DFT results

Crystal, Symmetry, System, Method, Result
InGaO3(0001), No. 148, 9.4 Å slab, PBEsol, surface energy 1.17 J/m2
Si3Ge, No. 44, -, HSE06@PBE, theoretical smallest direct gap 0.985 eV